formula  symmetry  system  measured  functional  result
Zr2OsPdSb2  I-42d  -  -  r2SCAN  effective mass of electrons 0.89 m_e
KW2O5(AsO4)  P2_12_12_1  -  density = 5.457 g/cm³ (orthorhombic, calculated from X-ray cell)  r2SCAN  formation energy relative to the convex hull 0.0 meV per atom; E_coh 5.57 eV per atom; ρ_calc 5.37 g/cm3; formation energy E_f calculated with spin–orbit coupling (SOC) -2.077 eV per atom
RhAu4Zn5  P4/mmm  -  -  r2SCAN  reflectance at a wavelength of 450 nm 64 %; reflectance at a wavelength of 550 nm 67 %; reflectance at a wavelength of 633 nm 77 %; reflectance at a wavelength of 650 nm 79 %
CaAg2Zn3  P6/mmm  -  -  r2SCAN  zz component of the Ca electric-field-gradient tensor in its principal axis system 2.15 ×10²¹ V/m²; η_Q(Ca) 0.00; Ca quadrupolar coupling constant C_Q (absolute value) 2.12 MHz; highest pure quadrupole resonance frequency of calcium 0.455 MHz; zz component of the Ag electric-field-gradient tensor in its principal axis system -5.60 ×10²¹ V/m²; η_Q(Ag) 0.00
Mn6GaGe  P-6m2  -  -  r2SCAN  plasma energy 2.98 eV; root mean square (RMS) electron velocity on the Fermi surface 2.75 ×10⁵ m/s; product of electrical resistivity ρ and carrier mean free path λ 16.1 ×10⁻¹⁶ Ω m²; minimum plasma energy ħω_p 2.69 eV; maximum Drude plasma frequency 3.11 eV; product of bulk resistivity and mean free path (ρ_0λ) along the optimal axis 14.8 ×10⁻¹⁶ Ω m²
La6Fe  Pnma  -  -  r2SCAN  net spin moment 0.3 μ_B/atom
Mn3PSe8  R-3m  -  -  HSE06  calculated smallest direct gap 0.23 eV
LaGdZn2As2O2  P4mm  -  -  r2SCAN  electron DOS effective mass 0.35 m_e; conduction band effective density of states N_c at 300 K 5.2e+18 per cm³; separation between the lowest conduction band and the next one of the same spin 0.33 eV; hole effective mass 0.42 m_e; m*_DOS,h 1.8 m_e; effective density of states in the valence band at 300 K 5.9e+19 per cm³
MgPt2Cu  P4/mmm  -  -  r2SCAN  cell volume per atom 14 Å^3/atom
YRu2Al2B  P4/mmm  -  -  r2SCAN  cell volume per atom 16 Å^3/atom
KPd2Bi2  C2/m  -  -  r²SCAN+rVV10  Pd quadrupolar coupling constant C_Q (absolute value) 76.5 MHz; highest pure quadrupole resonance frequency of palladium 20.3 MHz; zz component of the Bi electric-field-gradient tensor in its principal axis system 46.2 ×10²¹ V/m²; η_Q(Bi) 0.12; Bi quadrupolar coupling constant C_Q (absolute value) 472 MHz; highest pure quadrupole resonance frequency of bismuth 78.6 MHz
Rb3In2Sb3  Cmcm  -  -  r²SCAN+rVV10  band center ε_5s − E_VBM of occupied Sb states -8.85 eV; Sb 5p PDOS per atom integrated over occupied states 3.9; band center ε_5p − E_VBM of occupied Sb states -1.98 eV
Sc2CoZn  P4/mmm  -  -  r2SCAN  mean Sc Bader volume 11.5 Å³; mean Co Bader volume 21.9 Å³; mean Zn Bader volume 23.5 Å³
Y6MnSn2  P-62m  -  -  r2SCAN  plasma energy 1.65 eV; root mean square (RMS) electron velocity on the Fermi surface 2.24 ×10⁵ m/s; product of electrical resistivity ρ and carrier mean free path λ 43.9 ×10⁻¹⁶ Ω m²; minimum plasma energy ħω_p 1.14 eV; maximum Drude plasma frequency 2.35 eV; product of bulk resistivity and mean free path (ρ_0λ) along the optimal axis 22.9 ×10⁻¹⁶ Ω m²
Mg2AgBi  P4/mmm  -  -  r2SCAN  cell volume per atom 22 Å^3/atom
Ba2Ca2BiSbO  I4mm  -  -  r²SCAN+rVV10  energy spacing of the two uppermost valence bands 0.00 eV
YSbO2S  P21/m  121Sb Mössbauer spectrum  -  r2SCAN  δ(Sb) relative to InSb -6.09 mm/s; e²qQ for Sb 11.45 mm/s; zz component of the Sb electric-field-gradient tensor in its principal axis system -26.1 ×10²¹ V/m²; η_Q(Sb) 0.33
Cs3Au2I7  I4/mmm  -  -  r²SCAN+rVV10  Cs 5p PDOS per atom integrated over occupied states 6.0; occupied Cs 5p band center relative to the Fermi level -8.17 eV; Au 5d PDOS per atom integrated over occupied states 9.5; occupied Au 5d band center relative to the Fermi level -4.04 eV; I 5p PDOS per atom integrated over occupied states 5.4; occupied I 5p band center relative to the Fermi level -2.18 eV
CaVAsO6  P-31c  -  -  r2SCAN  cell volume per atom 12 Å^3/atom
Gd2InGe2  P4/mbm  -  -  r2SCAN  product of resistivity and electron mean free path along the least favourable axis 23.8 ×10⁻¹⁶ Ω m²
BiCuGe2O6  C2/c  -  -  HSE06  calculated electronic band gap 2.7 eV
BaAg2ZnAl  Imm2  -  -  r2SCAN  average QTAIM charge of Ba 1.26 e; average QTAIM charge of Ag -0.64 e; average QTAIM charge of Zn -0.45 e; average QTAIM charge of Al 0.47 e
YAu6In  Pmm2  -  -  r2SCAN  bulk elastic modulus 118 GPa
Ca3Ag4Ga4  Immm  -  -  r2SCAN  bulk elastic modulus 56 GPa